Calculated properties

C3Ge2NbSi4 [P3m1, trigonal] / GFN1-xTB (tight binding) / V/N 14.5 A^3/atom
Nb-W-Re compound NbW2Re [P4mm, tetragonal] / WC (remark: doubtful) / average vF 4.536 10⁵ m/s
Ni-Cu-Hg compound NiCu2Hg [P4/mmm, tetragonal] / DFT (PBEsol) / V/N 13.2 A^3/atom
GeSi3C6 [Cm], -2.4% biaxial strain in the (010) plane / r2SCAN+D3(BJ) / N(E) within ~0.2 eV of EF 0.061 states/eV per atom
N2SiZn [R3m, rhombohedral] / HSE06 hybrid DFT / calculated VBM–CBM gap 2.08 eV
Sr2AlNbO6 (strontium aluminum niobium oxide) [P4/mmm, tetragonal] / rSCAN / calculated min. direct gap 1.470 eV
Mn-Co-Pd-Ni compound MnCoPd3Ni3 [P-4m2, tetragonal], -2% uniaxial deformation along [001] / SevenNet-l3i5 (machine-learned potential) / E_strain 1.788 meV per atom / uniaxial stress σ (positive in tension) -2.126 GPa
AlAsO4 [I-4, tetragonal] / MACE-MPA-0 (machine-learned potential) (remark: without LO-TO splitting) / ω_max(Γ) 928 cm^-1
RbBiO2 (rubidium bismuth oxide) [C2/c, monoclinic] / PBEsol0 / calculated VBM–CBM gap 3.82 eV
Li3Sb (lithium antimonide) [P4/mmm, tetragonal] / DFT-LDA (remark: without LO-TO splitting) / ω_max(Γ) 395 cm^-1
2H-AgInO2 [P63/mmc], -2% biaxial strain in the (0001) plane / r2SCAN meta-GGA / calculated VBM–CBM gap 0.63 eV; vs measured: unstrained AgInO2 (R-3m): band gap = 2.0 eV
ordered In0.25Ga0.5Al0.25P [Pm, monoclinic], +2% uniaxial deformation along [001] / DFT (PBE) / longest Ga bond length in the first coordination shell 2.447 Å / average lateral strain -0.449 %
Ta-Mo-Co compound TaMoCo6 [P-6m2, hexagonal] / DFT (PBEsol) / N(E) within ~0.2 eV of EF 0.965 states/eV per atom
HgZnS2 [P3m1] / Stillinger-Weber (force field) / V/N 22.3 A^3/atom
HfCoSi (hafnium cobalt silicide) [F-43m, cubic], at the lattice parameters of VCoSi / PET-OMat-S (machine-learned potential) / shear modulus (VRH average) 76.08 GPa / aggregate Young's modulus Y (VRH) 209.2 GPa / single-crystal elastic constant C11 431.4 GPa / single-crystal elastic constant C12 201.4 GPa / single-crystal elastic constant C44 57.37 GPa / Hill-averaged Poisson ratio 0.375
BiGeMgP [R3m, rhombohedral], -0.8% uniaxial deformation along [1-100] / DFT (PBE) / V/N 26.2 A^3/atom